Computed values

compound, symmetry, functional, remark, electron band mass [mₑ]
Ag3AsSSe3, Cm, r2SCAN meta-GGA, doubtful: the gap is so narrow that the bands may be inverted, 0.11